According to mBEEF, tetragonal Br1 Cl1 I4 Rb2 W1 (space group I4mm, tetragonal) has a volume of 40 Å³/atom.
At the HSE12s+SOC level, cubic In1 Li2 Mg1 (110) (space group Fm-3m, cubic) (11.7 Å thick film) shows a work function of 3.8 eV.
According to DFT-HSE06, orthorhombic La2 Rh1 Sn4 (010) (space group Amm2, orthorhombic) (9.2 Å thick film) has a calculated band gap of 0.0 eV.
According to SCAN+rVV10, Cd substituting for Ti in triclinic Mn1 Se4 Ti1 V1 (space group P1, triclinic) (1/4 substitution) has a net spin moment of the cell of 0.002 μB and a largest spin moment on one atom of 4.373 μB.